Computed values

Task: estimate the PBEsol (partly with r2SCAN force constants) + T-matrix and Boltzmann transport result for a magnesium substitutional on tin (Mg_Sn) in rutile SnO2 in P42/mnm, tetragonal (charge -2, defect conc. 1E20 cm-3, w/o free-carrier scattering) (remark: the same calculation in r2SCAN missed its lab check on dopants that give free carriers).
Answer: mean inverse phonon lifetime at 1.5 THz from the defect mass difference alone 0.53 ns⁻¹, mean inverse phonon lifetime at 2 THz from the defect mass difference alone 1.7 ns⁻¹, mean inverse phonon lifetime at 3 THz from the defect mass difference alone 11 ns⁻¹, mean inverse phonon lifetime at 4 THz from the defect mass difference alone 36 ns⁻¹, mean inverse phonon lifetime at 6 THz from the defect mass difference alone 49 ns⁻¹ and mean inverse phonon lifetime at 8 THz from the defect mass difference alone 63 ns⁻¹

Task: estimate the HSE06 (partly with r2SCAN force constants) + T-matrix and Boltzmann transport result for a gallium substitutional on carbon (Ga_C) in 4H-SiC (4H phase, 1×10²⁰ cm⁻³ defects on C h sites, charge state -1, without free-carrier scattering) (remark: the same calculation in r2SCAN missed its lab check on dopants that give free carriers).
Answer: mean inverse phonon lifetime at 2 THz from the defect mass difference alone 0.34 ns⁻¹, mean inverse phonon lifetime at 3 THz from the defect mass difference alone 2.1 ns⁻¹, mean inverse phonon lifetime at 4 THz from the defect mass difference alone 9.7 ns⁻¹, mean inverse phonon lifetime at 6 THz from the defect mass difference alone 150 ns⁻¹, mean inverse phonon lifetime at 8 THz from the defect mass difference alone 120 ns⁻¹ and mean inverse phonon lifetime at 12 THz from the defect mass difference alone 59 ns⁻¹

Q: What does HSE06 (partly with r2SCAN force constants) + T-matrix and Boltzmann transport give for a tin substitutional on aluminum (Sn_Al) in zinc-blende AlAs (charge +1, defect conc. 1E20 cm-3, w/o free-carrier scattering) (remark: the same calculation in r2SCAN missed its lab check on dopants that give free carriers)?
A: The mean inverse phonon lifetime at 0.5 THz from the defect mass difference alone is 0.025 ns⁻¹, the mean inverse phonon lifetime at 1 THz from the defect mass difference alone is 0.54 ns⁻¹, the mean inverse phonon lifetime at 1.5 THz from the defect mass difference alone is 5.2 ns⁻¹, the mean inverse phonon lifetime at 2 THz from the defect mass difference alone is 53 ns⁻¹, the mean inverse phonon lifetime at 3 THz from the defect mass difference alone is 43 ns⁻¹ and the mean inverse phonon lifetime at 4 THz from the defect mass difference alone is 30 ns⁻¹.

Task: estimate the HSE06 (partly with r2SCAN force constants) + T-matrix and Boltzmann transport result for a nitrogen substitutional on oxygen (N_O) in wurtzite BeO (charge -1, defect conc. 1E20 cm-3, w/o free-carrier scattering) (remark: the same calculation in r2SCAN missed its lab check on dopants that give free carriers; the change in the bonds probably reaches beyond the atoms calculated).
Answer: mean inverse phonon lifetime at 3 THz from the defect mass difference alone 0.0022 ns⁻¹, mean inverse phonon lifetime at 4 THz from the defect mass difference alone 0.0071 ns⁻¹, mean inverse phonon lifetime at 6 THz from the defect mass difference alone 0.038 ns⁻¹, mean inverse phonon lifetime at 8 THz from the defect mass difference alone 0.13 ns⁻¹, mean inverse phonon lifetime at 12 THz from the defect mass difference alone 1.2 ns⁻¹ and mean inverse phonon lifetime at 16 THz from the defect mass difference alone 1.8 ns⁻¹

Q: What does r2SCAN + T-matrix and Boltzmann transport give for a hafnium substitutional on gallium (Hf_Ga) in ZnInGaO4 in R3m, rhombohedral (ordered structure, +1 charge state, defect concentration 1×10²⁰ cm⁻³, electron-phonon scattering neglected) (remark: this method missed its lab check on dopants that give free carriers; the real, disordered material conducts heat much less well)?
A: The mean inverse phonon lifetime at 0.5 THz from the defect mass difference alone is 0.014 ns⁻¹, the mean inverse phonon lifetime at 1 THz from the defect mass difference alone is 0.25 ns⁻¹, the mean inverse phonon lifetime at 1.5 THz from the defect mass difference alone is 1.6 ns⁻¹, the mean inverse phonon lifetime at 2 THz from the defect mass difference alone is 6.3 ns⁻¹, the mean inverse phonon lifetime at 3 THz from the defect mass difference alone is 14 ns⁻¹ and the mean inverse phonon lifetime at 4 THz from the defect mass difference alone is 45 ns⁻¹.

Task: estimate the r2SCAN + T-matrix and Boltzmann transport result for a calcium substitutional on gallium (Ca_Ga) in hexagonal GaN (charge -1, defect conc. 1E20 cm-3, w/o free-carrier scattering) (remark: this method missed its lab check on dopants that give free carriers).
Answer: mean inverse phonon lifetime at 1 THz from the defect mass difference alone 0.0080 ns⁻¹, mean inverse phonon lifetime at 1.5 THz from the defect mass difference alone 0.041 ns⁻¹, mean inverse phonon lifetime at 2 THz from the defect mass difference alone 0.13 ns⁻¹, mean inverse phonon lifetime at 3 THz from the defect mass difference alone 0.69 ns⁻¹, mean inverse phonon lifetime at 4 THz from the defect mass difference alone 2.8 ns⁻¹ and mean inverse phonon lifetime at 6 THz from the defect mass difference alone 23 ns⁻¹

Q: What does PBEsol (partly with r2SCAN force constants) + T-matrix and Boltzmann transport give for an yttrium substitutional on boron (Y_B) in BN in F-43m, cubic (N_defect = 1E+20 cm-3, zero defect charge) (remark: the same calculation in r2SCAN missed its lab check; from a small supercell, whose images affect the defect strongly)?
A: The mean inverse phonon lifetime at 3 THz from the defect mass difference alone is 1.3 ns⁻¹, the mean inverse phonon lifetime at 4 THz from the defect mass difference alone is 5.5 ns⁻¹, the mean inverse phonon lifetime at 6 THz from the defect mass difference alone is 110 ns⁻¹, the mean inverse phonon lifetime at 8 THz from the defect mass difference alone is 550 ns⁻¹, the mean inverse phonon lifetime at 12 THz from the defect mass difference alone is 79 ns⁻¹ and the mean inverse phonon lifetime at 16 THz from the defect mass difference alone is 64 ns⁻¹.

Task: estimate the PBEsol (partly with r2SCAN force constants) + T-matrix and Boltzmann transport result for Ca on Ga's site in zinc-blende GaAs in F-43m (charge -1, no free-carrier scattering, 1e20 defects/cm³) (remark: the same calculation in r2SCAN missed its lab check on dopants that give free carriers; from a small supercell, whose images affect the defect strongly).
Answer: mean inverse phonon lifetime at 0.5 THz from the defect mass difference alone 0.0024 ns⁻¹, mean inverse phonon lifetime at 1 THz from the defect mass difference alone 0.047 ns⁻¹, mean inverse phonon lifetime at 1.5 THz from the defect mass difference alone 0.39 ns⁻¹, mean inverse phonon lifetime at 2 THz from the defect mass difference alone 2.7 ns⁻¹, mean inverse phonon lifetime at 3 THz from the defect mass difference alone 13 ns⁻¹ and mean inverse phonon lifetime at 4 THz from the defect mass difference alone 1.8 ns⁻¹

Task: estimate the r2SCAN + T-matrix and Boltzmann transport result for Sb on B's site in zinc-blende BP in F-43m (neutral, 1e20 defects/cm³) (remark: this method missed its lab check; rough, as its electronic state depends on the k-points).
Answer: mean inverse phonon lifetime at 1.5 THz from the defect mass difference alone 0.54 ns⁻¹, mean inverse phonon lifetime at 2 THz from the defect mass difference alone 2.1 ns⁻¹, mean inverse phonon lifetime at 3 THz from the defect mass difference alone 22 ns⁻¹, mean inverse phonon lifetime at 4 THz from the defect mass difference alone 310 ns⁻¹, mean inverse phonon lifetime at 6 THz from the defect mass difference alone 120 ns⁻¹ and mean inverse phonon lifetime at 8 THz from the defect mass difference alone 75 ns⁻¹

Task: estimate the HSE06 (partly with r2SCAN force constants) + T-matrix and Boltzmann transport result for an iron substitutional on zinc (Fe_Zn) in zincite (ZnO) (q = +1, S = 5/2, without phonon–carrier scattering, n_def = 1×10²⁰ cm⁻³) (remark: the same calculation in r2SCAN missed its lab check on dopants that give free carriers; leaves out scattering by the defect's spin or reorientation; the longest shear waves are probably too slow).
Answer: mean inverse phonon lifetime at 0.5 THz from the defect mass difference alone 0.00023 ns⁻¹ and mean inverse phonon lifetime at 1 THz from the defect mass difference alone 0.0035 ns⁻¹

Task: estimate the r2SCAN + T-matrix and Boltzmann transport result for a niobium substitutional on hafnium (Nb_Hf) in m-HfO2 (charge +1, defect conc. 1E20 cm-3, w/o free-carrier scattering) (remark: this method missed its lab check on dopants that give free carriers; the host's anharmonic force constants fit less well than usual).
Answer: mean inverse phonon lifetime at 1.5 THz from the defect mass difference alone 0.26 ns⁻¹, mean inverse phonon lifetime at 2 THz from the defect mass difference alone 0.88 ns⁻¹, mean inverse phonon lifetime at 3 THz from the defect mass difference alone 6.1 ns⁻¹, mean inverse phonon lifetime at 4 THz from the defect mass difference alone 24 ns⁻¹, mean inverse phonon lifetime at 6 THz from the defect mass difference alone 38 ns⁻¹ and mean inverse phonon lifetime at 8 THz from the defect mass difference alone 50 ns⁻¹

Q: What does PBEsol (partly with r2SCAN force constants) + T-matrix and Boltzmann transport give for a hydrogen substitutional on phosphorus (H_P) in zinc-blende GaP (1×10²⁰ cm⁻³ defects in the +2 charge state, H displaced from the lattice site on relaxation, without phonon–carrier scattering) (remark: the same calculation in r2SCAN missed its lab check on dopants that give free carriers; rough, as an atom is too loosely held to be harmonic)?
A: The mean inverse phonon lifetime at 0.5 THz from the defect mass difference alone is 0.0020 ns⁻¹, the mean inverse phonon lifetime at 1 THz from the defect mass difference alone is 0.033 ns⁻¹, the mean inverse phonon lifetime at 1.5 THz from the defect mass difference alone is 0.19 ns⁻¹, the mean inverse phonon lifetime at 2 THz from the defect mass difference alone is 0.76 ns⁻¹ and the mean inverse phonon lifetime at 3 THz from the defect mass difference alone is 7.4 ns⁻¹.

Q: What does PBEsol (partly with r2SCAN force constants) + T-matrix and Boltzmann transport give for an arsenic substitutional on aluminum (As_Al) in zinc-blende AlP in F-43m, cubic (N_defect = 1E+20 cm-3, zero defect charge) (remark: the same calculation in r2SCAN missed its lab check; from a small supercell, whose images affect the defect strongly)?
A: The mean inverse phonon lifetime at 1 THz from the defect mass difference alone is 0.15 ns⁻¹, the mean inverse phonon lifetime at 1.5 THz from the defect mass difference alone is 1.1 ns⁻¹, the mean inverse phonon lifetime at 2 THz from the defect mass difference alone is 5.9 ns⁻¹, the mean inverse phonon lifetime at 3 THz from the defect mass difference alone is 96 ns⁻¹, the mean inverse phonon lifetime at 4 THz from the defect mass difference alone is 45 ns⁻¹ and the mean inverse phonon lifetime at 6 THz from the defect mass difference alone is 29 ns⁻¹.

Task: estimate the PBEsol (partly with r2SCAN force constants) + T-matrix and Boltzmann transport result for a germanium substitutional on gallium (Ge_Ga) in corundum-type Ga2O3 (charge +1, defect conc. 1E20 cm-3, w/o free-carrier scattering) (remark: the same calculation in r2SCAN missed its lab check on dopants that give free carriers).
Answer: mean inverse phonon lifetime at 1.5 THz from the defect mass difference alone 0.00052 ns⁻¹, mean inverse phonon lifetime at 2 THz from the defect mass difference alone 0.0019 ns⁻¹, mean inverse phonon lifetime at 3 THz from the defect mass difference alone 0.016 ns⁻¹, mean inverse phonon lifetime at 4 THz from the defect mass difference alone 0.12 ns⁻¹, mean inverse phonon lifetime at 6 THz from the defect mass difference alone 0.17 ns⁻¹ and mean inverse phonon lifetime at 8 THz from the defect mass difference alone 0.21 ns⁻¹

Task: estimate the PBEsol (partly with r2SCAN force constants) + T-matrix and Boltzmann transport result for a gallium substitutional on zirconium (Ga_Zr) in monoclinic ZrO2 in P21/c, monoclinic (charge -1, defect conc. 1E20 cm-3, w/o free-carrier scattering) (remark: the same calculation in r2SCAN missed its lab check on dopants that give free carriers; the host's anharmonic force constants fit less well than usual).
Answer: mean inverse phonon lifetime at 1.5 THz from the defect mass difference alone 0.029 ns⁻¹, mean inverse phonon lifetime at 2 THz from the defect mass difference alone 0.095 ns⁻¹, mean inverse phonon lifetime at 3 THz from the defect mass difference alone 0.68 ns⁻¹, mean inverse phonon lifetime at 4 THz from the defect mass difference alone 2.3 ns⁻¹, mean inverse phonon lifetime at 6 THz from the defect mass difference alone 7.2 ns⁻¹ and mean inverse phonon lifetime at 8 THz from the defect mass difference alone 8.4 ns⁻¹

Q: What does PBEsol (partly with r2SCAN force constants) + T-matrix and Boltzmann transport give for a germanium substitutional on aluminum (Ge_Al) in α-Al2O3 (charge +1, defect conc. 1E20 cm-3, w/o free-carrier scattering) (remark: the same calculation in r2SCAN missed its lab check on dopants that give free carriers)?
A: The mean inverse phonon lifetime at 2 THz from the defect mass difference alone is 0.27 ns⁻¹, the mean inverse phonon lifetime at 3 THz from the defect mass difference alone is 1.9 ns⁻¹, the mean inverse phonon lifetime at 4 THz from the defect mass difference alone is 9.9 ns⁻¹, the mean inverse phonon lifetime at 6 THz from the defect mass difference alone is 140 ns⁻¹, the mean inverse phonon lifetime at 8 THz from the defect mass difference alone is 77 ns⁻¹ and the mean inverse phonon lifetime at 12 THz from the defect mass difference alone is 35 ns⁻¹.

Q: What does HSE06 (partly with r2SCAN force constants) + T-matrix and Boltzmann transport give for a magnesium substitutional on gallium (Mg_Ga) in zinc-blende GaSb (charge -1, defect conc. 1E20 cm-3, w/o free-carrier scattering) (remark: the same calculation in r2SCAN missed its lab check on dopants that give free carriers)?
A: The mean inverse phonon lifetime at 0.5 THz from the defect mass difference alone is 0.0068 ns⁻¹, the mean inverse phonon lifetime at 1 THz from the defect mass difference alone is 0.14 ns⁻¹, the mean inverse phonon lifetime at 1.5 THz from the defect mass difference alone is 1.6 ns⁻¹, the mean inverse phonon lifetime at 2 THz from the defect mass difference alone is 9.5 ns⁻¹ and the mean inverse phonon lifetime at 3 THz from the defect mass difference alone is 7.5 ns⁻¹.

Q: What does r2SCAN + T-matrix and Boltzmann transport give for zirconium on a lattice site (Zr_C) in cubic diamond (C) (N_defect = 1E+20 cm-3, zero defect charge) (remark: this method missed its lab check)?
A: The mean inverse phonon lifetime at 4 THz from the defect mass difference alone is 2.9 ns⁻¹, the mean inverse phonon lifetime at 6 THz from the defect mass difference alone is 32 ns⁻¹, the mean inverse phonon lifetime at 8 THz from the defect mass difference alone is 480 ns⁻¹, the mean inverse phonon lifetime at 12 THz from the defect mass difference alone is 150 ns⁻¹, the mean inverse phonon lifetime at 16 THz from the defect mass difference alone is 66 ns⁻¹ and the mean inverse phonon lifetime at 24 THz from the defect mass difference alone is 76 ns⁻¹.

Task: estimate the PBEsol (partly with r2SCAN force constants) + T-matrix and Boltzmann transport result for a tin substitutional on magnesium (Sn_Mg) in periclase (MgO) (N_defect = 1E+20 cm-3, zero defect charge) (remark: the same calculation in r2SCAN missed its lab check).
Answer: mean inverse phonon lifetime at 2 THz from the defect mass difference alone 2.5 ns⁻¹, mean inverse phonon lifetime at 3 THz from the defect mass difference alone 34 ns⁻¹, mean inverse phonon lifetime at 4 THz from the defect mass difference alone 380 ns⁻¹, mean inverse phonon lifetime at 6 THz from the defect mass difference alone 64 ns⁻¹, mean inverse phonon lifetime at 8 THz from the defect mass difference alone 26 ns⁻¹ and mean inverse phonon lifetime at 12 THz from the defect mass difference alone 20 ns⁻¹

Task: estimate the PBEsol (partly with r2SCAN force constants) + T-matrix and Boltzmann transport result for an antimony substitutional on arsenic (Sb_As) in zinc-blende InAs in F-43m, cubic (N_defect = 1E+20 cm-3, zero defect charge) (remark: the same calculation in r2SCAN missed its lab check; the host's gap nearly or wholly closes in this functional).
Answer: mean inverse phonon lifetime at 0.5 THz from the defect mass difference alone 0.013 ns⁻¹, mean inverse phonon lifetime at 1 THz from the defect mass difference alone 0.52 ns⁻¹, mean inverse phonon lifetime at 1.5 THz from the defect mass difference alone 4.8 ns⁻¹ and mean inverse phonon lifetime at 2 THz from the defect mass difference alone 2.4 ns⁻¹

Q: What does PBEsol (partly with r2SCAN force constants) + T-matrix and Boltzmann transport give for hafnium on a lattice site (Hf_Si) in Si-I (neutral charge state, relaxed off-site Hf, defect density 1e20 cm^-3) (remark: the same calculation in r2SCAN missed its lab check; from a small supercell, whose images affect the defect strongly)?
A: The mean inverse phonon lifetime at 1 THz from the defect mass difference alone is 1.3 ns⁻¹, the mean inverse phonon lifetime at 1.5 THz from the defect mass difference alone is 13 ns⁻¹, the mean inverse phonon lifetime at 2 THz from the defect mass difference alone is 210 ns⁻¹, the mean inverse phonon lifetime at 3 THz from the defect mass difference alone is 83 ns⁻¹, the mean inverse phonon lifetime at 4 THz from the defect mass difference alone is 50 ns⁻¹ and the mean inverse phonon lifetime at 6 THz from the defect mass difference alone is 58 ns⁻¹.

Q: What does HSE06 (partly with r2SCAN force constants) + T-matrix and Boltzmann transport give for a boron substitutional on aluminum (B_Al) in AlSb in F-43m, cubic (N_defect = 1E+20 cm-3, zero defect charge) (remark: the same calculation in r2SCAN missed its lab check)?
A: The mean inverse phonon lifetime at 0.5 THz from the defect mass difference alone is 0.0011 ns⁻¹, the mean inverse phonon lifetime at 1 THz from the defect mass difference alone is 0.021 ns⁻¹, the mean inverse phonon lifetime at 1.5 THz from the defect mass difference alone is 0.17 ns⁻¹, the mean inverse phonon lifetime at 2 THz from the defect mass difference alone is 0.99 ns⁻¹ and the mean inverse phonon lifetime at 3 THz from the defect mass difference alone is 1.8 ns⁻¹.

Q: What does r2SCAN + T-matrix and Boltzmann transport give for a cobalt substitutional on boron (Co_B) in cubic BAs (q = -1, S = 3/2, without phonon–carrier scattering, n_def = 1×10²⁰ cm⁻³) (remark: this method missed its lab check on dopants that give free carriers; leaves out scattering by the defect's spin or reorientation)?
A: The mean inverse phonon lifetime at 1.5 THz from the defect mass difference alone is 0.10 ns⁻¹, the mean inverse phonon lifetime at 2 THz from the defect mass difference alone is 0.37 ns⁻¹, the mean inverse phonon lifetime at 3 THz from the defect mass difference alone is 2.9 ns⁻¹, the mean inverse phonon lifetime at 4 THz from the defect mass difference alone is 20 ns⁻¹, the mean inverse phonon lifetime at 6 THz from the defect mass difference alone is 18 ns⁻¹ and the mean inverse phonon lifetime at 8 THz from the defect mass difference alone is 8.6 ns⁻¹.

Task: estimate the PBEsol (partly with r2SCAN force constants) + T-matrix and Boltzmann transport result for Sr on Al's site in wurtzite AlN in P63mc (charge -1, no free-carrier scattering, 1e20 defects/cm³) (remark: the same calculation in r2SCAN missed its lab check on dopants that give free carriers).
Answer: mean inverse phonon lifetime at 2 THz from the defect mass difference alone 0.86 ns⁻¹, mean inverse phonon lifetime at 3 THz from the defect mass difference alone 6.6 ns⁻¹, mean inverse phonon lifetime at 4 THz from the defect mass difference alone 43 ns⁻¹, mean inverse phonon lifetime at 6 THz from the defect mass difference alone 150 ns⁻¹, mean inverse phonon lifetime at 8 THz from the defect mass difference alone 63 ns⁻¹ and mean inverse phonon lifetime at 12 THz from the defect mass difference alone 57 ns⁻¹